Computed values

r2SCAN with HSE06 band edges run on Co3Ag/a-Al2O3 interface (remark: a learned potential made the glass; doubtful) finished: p-type barrier height = 4.20 eV
r2SCAN with HSE06 band edges run on Ir3Ta/a-Al2O3 interface (remark: a learned potential made the glass; doubtful) finished: p-type barrier height = 3.61 eV
r2SCAN with HSE06 band edges run on Re/a-HfO2 interface (remark: a learned potential made the glass; doubtful) finished: p-type barrier height = 3.72 eV
r2SCAN with HSE06 band edges run on Tc3Ru on amorphous Al2O3 (remark: a learned potential made the glass; doubtful) finished: p-type barrier height = 4.26 eV